Rh on Zr's site in monoclinic ZrO2 (P21/c) (charge 0, spin 1/2, about C1 symmetry, nucleus: Zr with 7 O at 2.06 to 2.28 Å, 3.41 Å from the atom with the most spin) was studied in r2SCAN on HSE06 geometries (remark: hardly checked against measurements for such a metal; the isotropic part lacks core polarization; in a test radical the isotropic part was over 25% off the all-electron value), where its Zr-91 spin-dipolar hyperfine constant A$_{dip}$ (A∥ = A$_{iso}$ + 2A_dip) equals -0.93 MHz.